Simulation summary

Crystal & Space group & Case & Method & Remark & Result \\
\hline
the gas-phase reaction Nb(CH3)3Cl2 → Nb(CH2)(CH3)Cl2 + CH4 & - & - & r2SCAN+rVV10//PBE0-D3(BJ) & not checked against measurements & enthalpy change for the reaction at 298 K 44.1 kJ/mol \\
Ce-doped Pca21 ZrO$_2$, 6.25% of cation sites, with (010)-layered dopants occupying adjacent cation planes in sequence & - & fully relaxed Zr$_{30}$Ce$_2$O$_{64}$ supercell & LDA & not checked against measurements & ε$_∞$ (mean) 5.66 \\
Ir & Fm-3m, no. 225 & free-standing (100) slab, 3.08 nm thick,, 16-layer slab at 300 K, current in the [001] direction & r²SCAN & not checked against measurements & Sharvin conductance per width G$_{Sh}$/W at a Fermi-level offset of -0.2 eV 66.3 G₀/nm; Sharvin conductance per width G$_{Sh}$/W at a Fermi-level offset of -0.1 eV 67.5 G₀/nm; Sharvin conductance per width G$_{Sh}$/W at a Fermi-level offset of +0.1 eV 69.8 G₀/nm; Sharvin conductance per width G$_{Sh}$/W at a Fermi-level offset of +0.2 eV 69.6 G₀/nm \\
an isolated pair of neutral V and Ge atoms & - & lowest electronic state found, the interaction energy over the bare nuclei's repulsion & scalar-relativistic r2SCAN & not checked against measurements; r2SCAN's free V atom has a configuration that isn't the lowest in CCSD(T) & φ(r = 1.5 Å) 0.00128; φ(r = 1.6 Å) 0.000739; φ(r = 1.8 Å) 7.77e-05; φ(r = 2 Å) -0.000238; φ(r = 2.2 Å) -0.000379 \\
single Ni adatom on suspended graphene containing a H-passivated divacancy, one H on each of its 4 edge atoms & - & - & r2SCAN+rVV10 & not checked against measurements; leaving the opening costs more & E$_b$ for penetration through the sheet, from the most stable site 0.91 eV \\
pre-reactive complex in the gas-phase insertion reaction of AlH(CH$_3$)$_2$ with SiH$_2$ to give Al(SiH$_3$)(CH$_3$)$_2$ & - & spin singlet & r2SCAN-D4//ωB97X-D3(BJ) & not checked against measurements & H$_{rel}$ (298 K, separated reactants as zero) -161.0 kJ/mol \\
the gas-phase reaction V(NtBu)Br3 → V(NtBu)Br2 + Br & - & - & CCSD(T)//PBE0-D3(BJ) & - & bond dissociation enthalpy, ΔH_298 285.6 kJ/mol \\
aqueous conversion of [Ge(C6H4O7)(OH)2(H2O)]²⁻ (octahedral, singlet, ligand bound by 1 alcohol O and 2 carboxyl O) to [Ge(C6H5O7)(OH)3]²⁻ (octahedral, singlet, ligand bound by 1 alcohol O and 2 carboxyl O, protonated at carboxyl O) & - & balanced by liquid water; ligand, in any protonation state: citrate & PBE0-D3(BJ)/SMD//B3LYP-D4 with no outer waters & not checked against measurements & ΔG° at 25 °C -14.5 kJ/mol \\
RhCl(CO)$_2$ + AlH(CH$_3$)$_2$ → RhH(CO)$_2$ + Al(CH$_3$)$_2$Cl (gas-phase ligand exchange) & - & - & PBE0-D3(BJ)//ωB97X-D3(BJ) & not checked against measurements & molar reaction enthalpy Δ$_r$H at T = 298 K -86.4 kJ/mol \\
RuSi & Pm-3m, no. 221 & boron in an interstitial position (B$_{\mathrm{i}}$), P_B$_2$H$_6$ = P_H$_2$ = 1 bar, solid solution only, compounds not considered & r2SCAN+rVV10 on rescaled r2SCAN geometries & not checked against measurements & log₁₀ c$_{eq}$ (dissolved B atoms per host atom, T = 100 °C) -31.1; log₁₀ c$_{eq}$ (dissolved B atoms per host atom, T = 400 °C) -14.9; log₁₀ c$_{eq}$ (dissolved B atoms per host atom, T = 800 °C) -7.4 \\
ionizing collision of an electron with a free RuCl(OH) molecule producing Ru(OH) + Cl⁺ + 2e & - & - & CCSD(T)//ωB97X-D3(BJ) & not checked against measurements & E$_{th}$ (thermochemical, 0 K) 17.21 eV \\
Cu & Fm-3m & free-standing 0.72 nm thick (100) film, 4 atomic layers, with 7.8 N atoms/nm² adsorbed in an ordered layer on the top face & r²SCAN & not checked against measurements; the adsorbed layer is unstable against desorbing as molecules & surface binding energy per adsorbed N atom with respect to ½ N$_2$ (negative if favourable, not ZPE-corrected) 0.07 eV \\
loss of CO from FeF$_2$(CO)$_2$ to give FeF$_2$(CO) in the gas phase & - & - & PBE0-D3(BJ)//ωB97X-D3(BJ) & not checked against measurements & bond cleavage energy at 0 K 0.54 eV \\
reaction NbF$_5$(CO)⁺(g, rearranged) → NbF$_4$(CO)⁺(g) + F(g) & - & - & ωB97M-V//ωB97X-D3(BJ) & not checked against measurements & dissociation energy at 0 K 1.23 eV \\
β-Si3N4(0001) with 6.0 F and 6.0 NH per nm², after adsorbing 4.0 HF per nm² & - & 1.50 nm² cell & r2SCAN+rVV10 & a rebuilt layer, which a real surface needn't reach & average Bader charge, before surface modification, on surface Si atoms that receive 1 added F 3.22 e; mean Bader charge of surface Si bonded to 1 added F, after modification 3.26 e; average initial length of the Si–N back bonds left unbroken by the modification, for surface Si atoms that bond to 1 added F 1.737 Å; mean bond distance from surface Si carrying 1 added F to its back-bonded N neighbours, intact bonds, after modification 1.719 Å \\
gaseous IrOCl & - & name: chlorooxoiridium & ωB97M-V//ωB97X-D3(BJ) & - & change in cation energy upon geometry optimization from the neutral structure -0.09 eV \\
gas-phase reaction Ga(iBu)Cl2 → GaHCl2 + Me2C=CH2 & - & - & CCSD(T)//PBE0-D3(BJ) & not checked against measurements & ΔH(298 K) of reaction 110.9 kJ/mol \\
β-Ga2O3 & C2/m & Ta on Ga's site, on the 4i site with 6 O neighbours at a mean 2.00 Å, with the pure elements as reservoirs & HSE & a lower state may be missing; a hybrid suits this metal reservoir poorly; not checked against measurements & ΔH$_f$ (E$_F$ = E$_{VBM}$ + E$_g$/2) -3.78 eV; most stable charge state with the Fermi level at midgap 2 e; ΔE$_f$(q = +2) with the Fermi energy at the VBM -8.01 eV; ΔE$_f$(q = +1) with the Fermi energy at the VBM -4.18 eV \\
bond scission of adsorbed AlHF$_2$ that gives AlHF* and F* on molybdenum (110) & - & - & RPBE//rev-vdW-DF2 & - & E$_a$,app (from the gas-phase reactant) -1.22 eV \\
gas-phase negative ion formation via e⁻ + SiH$_3$(OH) → SiH$_2$(OH)⁻ + H & - & - & r2SCAN-D4//ωB97X-D3(BJ) & not checked against measurements & E$_{th}$ (thermochemical, 0 K) 2.73 eV \\
wurtzite AlN & P6$_3$mc, no. 186 & boron–hydrogen defect pair (B$_{\mathrm{Al}}$–H$_{\mathrm{i}}$), charge +1, Cs symmetry, local vibrational mode: the highest of 3, mainly a stretch of N-H & PBEsol at r2SCAN's lattice & - & harmonic vibrational frequency 3405 cm^-1 \\
Si$_{46}$N$_{32}$C$_{26}$H$_{28}$ model of a-SiCN:H at 21 at% H & - & reaction Si-H + H2O → Si-OH + H2 of one molecule with one Si-H bond, scission of one typical 1.48 Å bond, first shell of attacked Si: 1 H + 1 N + 2 C, of departing H: 1 Si & r2SCAN on r2SCAN+rVV10 geometries & barely checked against measurements; the glass is a bond-switching model; this glass's gap and easiest reactions may be those of defects; probably about 0.2 eV too low, to judge by coupled cluster on molecules & barrier height ΔE‡ relative to the infinitely separated molecule and glass 1.45 eV; activation energy relative to the molecule's lowest-energy state next to the bond 1.75 eV \\
free-standing (101) slab of polar orthorhombic (Pca21) HfO$_2$ with 8 cation layers & - & polar c axis, 3 NH substituting for O per face in a 36 Å² surface cell & one-shot HSE06 on r2SCAN+rVV10 orbitals and geometries & not checked against measurements & total energy of the corresponding bulk phase relative to the bulk m-phase (P21/c) 71.9 meV per cation \\
the reaction Me-amd* → CH3NC(CH3)NCH2* + H* on Al/Ni-terminated NiAl(110) & - & Me-amd: N,N'-dimethylacetamidinate & harmonic transition-state theory on optB88-vdW//rev-vdW-DF2 & the same calculation in rev-vdW-DF2 missed its lab check on barriers & log10 k$_{fwd}$ (s⁻¹) at 200 °C 1.0; log10 k$_{fwd}$ (s⁻¹) at 300 °C 3.0; log10 k$_{fwd}$ (s⁻¹) at 400 °C 4.4; log10 of the reverse rate coefficient in s⁻¹ per surface site at 300 °C, for unit coverages of the reacting species 5.7 \\
Ti(NH)Cl₃* → TiNCl₃* + H* on N/Ti-terminated TiN(100) & - & - & optB88-vdW//rev-vdW-DF2 & this method puts whole depositions too far uphill & surface reaction energy ΔE, each adsorbate in its own cell 0.92 eV \\
Al(CH$_3$)Cl$_2$ on Al-terminated RuAl(100) & - & - & detailed balance with unit sticking on optB88-vdW//rev-vdW-DF2 & the same calculation in rev-vdW-DF2 missed its lab check on binding energies & lg(k$_{des}$/s⁻¹) at T = 200 °C -5.4; lg(k$_{des}$/s⁻¹) at T = 300 °C -1.4; lg(k$_{des}$/s⁻¹) at T = 400 °C 1.4 \\
clean Rh(111) & - & surface Rh atom (bonded to 9 Rh, and to 2 C of the adsorbate; 0.2 Å above the adsorbate-free surface's top heavy atom) beside intact adsorbed dicobalt hexacarbonyl tert-butylacetylene, surface coverage 1.01 nm⁻² & r2SCAN ΔSCF on r2SCAN+rVV10 geometries & its lab check passed, but had no case like this; at best metastable, as a reacted form is lower & Fermi-referenced Rh 3d5/2 XPS binding energy calibrated to a single measured peak 307.14 eV; ΔBE(Rh 3d5/2) vs. the substrate peak -0.08 eV; ΔBE_initial(Rh 3d5/2) vs. substrate peak -0.25 eV; core-hole screening contribution to the Rh 3d5/2 BE shift relative to the substrate signal 0.17 eV \\
the reaction CHC* → CH* + C* on Co(0001) & - & - & harmonic transition-state theory on rev-vdW-DF2 & this method missed its lab check on barriers & log10 k$_{fwd}$ (s⁻¹) at 200 °C -1.0; log10 k$_{fwd}$ (s⁻¹) at 300 °C 1.4; log10 k$_{fwd}$ (s⁻¹) at 400 °C 3.1; log10 of the reverse rate coefficient in s⁻¹ per surface site at 300 °C, for unit coverages of the reacting species 5.5 \\
free-standing (001) slab of antipolar orthorhombic (Pbca) Hf$_{0.5}$Zr$_{0.5}$O$_2$ with 6 cation layers & - & indices based on a 10.0 × 5.2 × 5.1 Å unit cell, layered Hf/Zr ordering, 2 adsorbed H$_2$O per face, 53 Å² surface cell & one-shot HSE06 on r2SCAN+rVV10 orbitals and geometries & not checked against measurements; sensitive to the arrangement of H & IE shift vs. bare film (from bulk E$_v$, avg. of both faces) -0.85 eV \\
model native oxide of Cu: Cu$_2$O(100), bridging OH coverage 5.6 per nm² & - & reaction O-H* + Zr(NMe2)4 → O-Zr(NMe2)3* + HNMe2 (Zr(NMe2)4 = tetrakis(dimethylamido)zirconium), in-plane cell area 1.43 nm² & rev-vdW-DF2//r2SCAN+rVV10 & not checked against measurements & reaction energy before product desorption, relative to the separated reactants -1.96 eV; energy of the separated products relative to the separated reactants -1.52 eV; product desorption energy 0.43 eV \\
gaseous GeMe3I & - & name: iodotrimethylgermane & binary-encounter-Bethe (BEB) theory on Hartree-Fock orbitals with an ωB97M-V threshold & not checked against measurements & total EI cross section (10 eV) 0.551 Å²; total EI cross section (12 eV) 1.74 Å²; total EI cross section (15 eV) 4.02 Å²; total EI cross section (20 eV) 8.23 Å²; total EI cross section (30 eV) 13.6 Å²; total EI cross section (50 eV) 17.4 Å² \\
Zr2Si & I4/mcm & averaged over orientations, single crystal with fully diffuse surfaces & r2SCAN + a Boltzmann size-effect model & not checked against measurements; its bulk resistivity comes from a calculation that missed its lab check & 295 K resistivity of a square nanowire, 5 nm × 5 nm cross-section 72.7 μΩ cm; 295 K resistivity of a square nanowire, 10 nm × 10 nm cross-section 48.5 μΩ cm; 295 K resistivity of a square nanowire, 20 nm × 20 nm cross-section 36.2 μΩ cm; 295 K resistivity of a square nanowire, 50 nm × 50 nm cross-section 29.1 μΩ cm \\